r2SCAN gives SrSnF6 (space group Fm-3m, cubic) (remark: has imaginary modes) an electronic permittivity of 1.79, an ionic permittivity of 2.47, a refractive index of 1.34, a birefringence of 0.000, a reflectance below the gap of 0.021 and an electronic polarisability of 8.34 Å³ per formula unit.
r2SCAN predicts that PrSF (space group P4/nmm, tetragonal) (at 600 K) has a cubic forces at classical thermal displacements percent of harmonic of 21, a four phonon percent of heat carrying phonons scattering of 9 and a tunnelling percent of conductivity of 8.
r2SCAN+U gives NiSi(BO3)2 (space group R-3, rhombohedral) (at 300 K) a cubic forces at classical thermal displacements percent of harmonic of 11, a four phonon percent of heat carrying phonons scattering of 3 and a tunnelling percent of conductivity of 1.
HSE06 with spin–orbit coupling gives electrons in Sr2LaTaN4 (space group Pmn21, orthorhombic) a Seebeck coefficient at 300 K (doping 1e+18 per cm³) of -512 μV/K, a Seebeck coefficient at 300 K (doping 1e+19 per cm³) of -316 μV/K, a Seebeck coefficient at 300 K (doping 1e+20 per cm³) of -144 μV/K and a Seebeck coefficient at 300 K (doping 1e+21 per cm³) of -39 μV/K.
r2SCAN predicts that the Sb 3d core level of famatinite Cu3SbS4 (reference: antimony, in space group 166) has a binding energy from the Fermi level of 529.33 eV, a binding energy shift of 1.13 eV, an initial state part of the shift of 1.05 eV and a screening part of the shift of 0.09 eV.
r2SCAN predicts that La2ZrS5 (space group Pnma, orthorhombic) (at 300 K) has a frequency below which heat is carried (50%) of 45 cm-1 and a frequency below which heat is carried (90%) of 126 cm-1.
r2SCAN gives Na(C2H5O2N)(NO3) (space group Cc, monoclinic) (remark: without LO-TO splitting) a highest zone-center phonon of 3423 cm-1.
HSE06 with spin–orbit coupling gives electrons in kurgantaite SrCaB5O9Cl·H2O a Seebeck coefficient at 600 K (doping 1e+18 per cm³) of -503 μV/K, a Seebeck coefficient at 600 K (doping 1e+19 per cm³) of -308 μV/K and a Seebeck coefficient at 600 K (doping 1e+20 per cm³) of -132 μV/K.
r2SCAN+rVV10 gives La3AlCrSe7 (space group P1, triclinic) a rms displacement along one axis at 0 K (La) of 0.039 Å, a rms displacement along one axis at 0 K (Al) of 0.052 Å, a rms displacement along one axis at 0 K (Cr) of 0.048 Å and a rms displacement along one axis at 0 K (Se) of 0.044 Å.
r2SCAN predicts that GaO (space group Immm, orthorhombic) has a mean phonon frequency (Ga) of 209 cm-1 and a mean phonon frequency (O) of 442 cm-1.
r2SCAN+rVV10 predicts that ZnInGaSe3S (space group P1, triclinic) has a vibrational free energy (50 K) of 30 meV/atom, a vibrational free energy (100 K) of 25 meV/atom, a vibrational free energy (200 K) of 4 meV/atom, a vibrational free energy (298 K) of -27 meV/atom, a vibrational free energy (600 K) of -167 meV/atom and a vibrational free energy (1000 K) of -412 meV/atom.
r2SCAN predicts that Nd5Ir2 (space group C2/c) has a plasma energy of 2.1 eV, a root mean square Fermi speed of 0.23 ×10⁶ m/s, a states of both spins at Fermi level of 0.92 per eV per atom, an electron phonon coupling lambda of 0.76, a transport electron phonon coupling of 0.75 and a phonon energy below which half of the transport coupling lies of 7.2 meV.